Formula; Symmetry; System; Functional; Remark; Result; observed
GeO₂; P2₁/c; -; HSE; -; "density 3.632 g/cm³; mean distance to the nearest neighbour 1.737 Å; lattice constant a 8.901 Å; lattice constant b 5.116 Å; β of the conventional cell 125.6 °; mean distance from the Ge site to its 4 nearest neighbours 1.740 Å"; GeO2 (phase not stated): density 4.228 g/cm³ (298 K)
wolframite-type ScNbO4; P2/c; +2% uniaxial strain along [001], other dimensions held; GGA-PBEsol; without LO-TO splitting; highest zone-center phonon 792 cm-1; -
TiNbAl₆; Cmmm; -; GGA-PBEsol; -; volume 16 Å³/atom; -
ScIn₃AlN₅; R3m; +1% axial strain in the [11̄00] direction; r²SCAN; -; volume 14 Å³/atom; -